When a nanosheet of Cr2Si2TeS5 is calculated with WC (remark: not the ground state), the largest atomic spin magnetic moment is 2.765 Bohr magnetons.
We ran RPBE on a thin film exposing the (10-10) face of BiRh (approximately 7 Å thick, with Sn on the outermost Bi sites) and found that its WF is 3.89 eV.
When 1T-SnSSe is calculated with LDA (VWN), the computed lowest direct bandgap is 1.004 eV.
We ran optB88-vdW on Mg2HgZnO4 (space group Pmmm) (under +1% of biaxial strain in the (100) plane) and found that its D(E) averaged from about 0.4 eV below to about 0.4 eV above EF is 0.083 states/eV per atom.